r2SCAN meta-GGA predicts that Ti4PdZn (P4/mmm) has a volume of 16.0 Å³/atom.